the reaction AlBrI* → AlI* + Br* on Al-terminated Al3Ta(110) | harmonic transition-state theory on RPBE//rev-vdW-DF2 | log₁₀ of the forward rate constant k_f (s⁻¹) at 200 °C 7.6 | log₁₀ of the forward rate constant k_f (s⁻¹) at 300 °C 8.4 | log₁₀ of the forward rate constant k_f (s⁻¹) at 400 °C 9.0
CH3OH(ads) → CH3O(ads) + H(ads) on the Ru(0001) surface | harmonic transition-state theory on rev-vdW-DF2 (remark: this method missed its lab check on barriers) | log₁₀ of the forward rate constant k_f (s⁻¹) at 200 °C 7.1 | log₁₀ of the forward rate constant k_f (s⁻¹) at 300 °C 8.1 | log₁₀ of the forward rate constant k_f (s⁻¹) at 400 °C 8.8 | log10 of the reverse rate constant in s⁻¹ at 300 °C, per site at unit coverages 1.8 | reactive sticking coefficient at 300 °C (log10) -1.8
reaction Al(CH3CH(CH2)CH3)2(acac)* → Al(CH3CH(CH2)CH3)(acac)* + CH3CH(CH2)CH3* on Al-terminated θ-CuAl2(001), acac: acetylacetonate | harmonic transition-state theory on r²SCAN+rVV10//rev-vdW-DF2 (remark: the same calculation in rev-vdW-DF2 missed its lab check on barriers; the saddle has no imaginary mode on a rigid slab) | log₁₀ of the forward rate constant k_f (s⁻¹) at 200 °C 8.4 | log₁₀ of the forward rate constant k_f (s⁻¹) at 300 °C 9.2 | log₁₀ of the forward rate constant k_f (s⁻¹) at 400 °C 9.8 | log10 of the reverse rate constant in s⁻¹ at 300 °C, per site at unit coverages 4.7 | reactive sticking coefficient at 300 °C (log10) 0.0
BBB(a) → B2(a) + B(a) on NiSi(111)-Ni/Si | harmonic transition-state theory on RPBE//rev-vdW-DF2 (remark: the surface itself rearranges; the saddle has no imaginary mode on a rigid slab; the barrier may be too low, as DFT didn't follow the whole path) | log₁₀ of the forward rate constant k_f (s⁻¹) at 200 °C 4.9 | log₁₀ of the forward rate constant k_f (s⁻¹) at 300 °C 6.4 | log₁₀ of the forward rate constant k_f (s⁻¹) at 400 °C 7.3